DFT results

| compound | symmetry | system | functional | calculated energy gap [eV] |
|---|---|---|---|---|
| Ba2MgAsSb | Cmc21 | - | HISS+SOC | 1.5 |
| tetragonal Mg4Pd5Bi | P4/mmm, No. 123 | - | PBEsol | 0.0 |
| monoclinic FePd2Ni6 (0 0 1) surface | C2/m, No. 12 | thickness t = 10.8 Å | HISS | 0.0 |
| Ni2AuZn | - | (100)-oriented film, ≈8-Å-thick layer with the outermost Au substituted by Cu, indices in the ordered crystal's lattice basis | HSE06 | 0.0 |